DFT results

benitoite-type SnBaSi₃O₉; r2SCAN+SOC; valence-band spin-splitting energy 6 meV; conduction-electron spin splitting 0.00 meV
Y2Ni2GeSi (P-6m2); r2SCAN meta-GGA; volume 18.4 A^3/atom